formula  space group  method  remark  directional harmonic mean hole mass ⟨1/mh*⟩⁻¹ [m0]
rhombohedral Cu2SnBr6  R-3, No. 148  TM  doubtful  2.836